Simulation summary

quartz (SiO2) [P3_221, No. 154], lithium in an interstitial position, charge 0, spin 1/2, about C1 symmetry by r²SCAN on HSE06 geometries (remark: this charge is never the stable one; its structure isn't quite that of the measured centre) → combined contribution of all lithium atoms to the net spin magnetisation 0.01 electrons, combined contribution of all oxygen atoms to the net spin magnetisation 0.45 electrons, combined contribution of all silicon atoms to the net spin magnetisation 0.55 electrons